Within r²SCAN, Ca2PdZn3Ga4 (P-4m2) is found to have a computed VBM–CBM gap of 0.00 eV.

Cs3RuO3 (#63) was studied in r2SCAN+rVV10, where its CBM effective mass equals 11.00 m₀.

LiAgSn2Br6 (#146) was studied in r2SCAN+rVV10, where its energy above the convex hull equals 36 meV/atom, its cohesive energy per atom equals 2.96 eV atom⁻¹, its ρ equals 4.60 g/cm3 and its formation energy per atom including spin-orbit coupling equals -0.889 eV atom⁻¹.

KCuF4 (#14) was studied in r2SCAN shifted to the HSE06 gap, where its index of refraction for 589 nm light polarized perpendicular to the bc-plane equals 1.67, its refractive index nc at 589 nm equals 1.88 and its nb(589 nm) equals 1.99.